Computed values

Task: estimate the HSE06 result for the arsenic–vacancy pair (E center) (AsSi–VSi) in diamond cubic silicon (charge 0, spin 1/2, about Cs symmetry, nucleus: Si with 4 Si at 2.34 to 2.38 Å, 5.91 Å from the atom with the most spin, mean of 2 alike).
Answer: net spin on the atom (in its Voronoi cell) 0.023 electrons, net s spin on the atom (in its PAW sphere) 0.002 electrons and net p spin on the atom (in its PAW sphere) 0.010 electrons

Q: What does r2SCAN on HSE06 geometries give for the complex formed by a nitrogen dopant on a carbon site and an oxygen dopant on a carbon site (NC–OC) in 4H-silicon carbide (space group P63mc) (4H polytype, charge 0, spin 1/2, on the hexagonal site of C and the quasi-cubic site of C, about Cs symmetry, nucleus: Si with 2 C at 1.87 Å and 1 Si at 2.47 Å, with the most spin) (remark: this charge is never the stable one)?
A: The net spin on the atom (in its Voronoi cell) is 0.481 electrons.

Q: What does DD-PBE0 on HSE06 geometries give for interstitial Ta in β-Si3N4 (space group P63/m) (charge +1, spin 1, about S6 symmetry, nucleus: Si with 4 N at 1.71 to 1.77 Å, 2.82 Å from the atom with the most spin, mean of 6 alike)?
A: The net spin on the atom (in its Voronoi cell) is 0.017 electrons.

Task: estimate the DD-PBE0 on HSE06 geometries result for an yttrium dopant on a silicon site (YSi) in low quartz (silica) (charge +1, spin 1, about C1 symmetry, nucleus: Y with 7 O at 1.99 to 2.74 Å, part of the defect, 3.24 Å from the atom with the most spin) (remark: a lower, rearranged state exists).
Answer: net spin on the atom (in its Voronoi cell) -0.006 electrons

Q: What does DD-PBE0 on HSE06 geometries give for Mn on Hf's site in monoclinic HfO2 (space group P21/c) (charge 0, spin 3/2, about C1 symmetry, nucleus: Mn with 6 O at 1.84 to 2.16 Å, part of the defect and with the most spin)?
A: The net spin on the atom (in its Voronoi cell) is 3.062 electrons.